Simulation summary

Task: estimate the r2SCAN meta-GGA result for TiMo3N4 in P63mc.
Answer: mean atomic volume 9.9 Å³/atom

Task: estimate the r2SCAN meta-GGA result for wurtzite-derived CdGeN2.
Answer: pressure coefficient of the mean refractive index -7.41 10⁻³ per GPa, largest stress-optical coefficient 6.74 per TPa, maximum acousto-optical figure of merit n⁶p²/(ρv³) for longitudinal sound waves 9.57 10⁻¹⁵ s³/kg and maximum Brillouin figure of merit n⁷p²/(ρv) 261.4 10⁻⁹ m² s/kg